When Li$_{8}$LuScTi$_{4}$Te$_{13}$ (P3m1) is calculated with r2SCAN (remark: the magnetic order is undecided), the highest magnetic moment on any atom is 1.02 μB, the J$_{s}$ is 0.04 T and the absolute DOS spin polarization at E$_{F}$ is 47 %.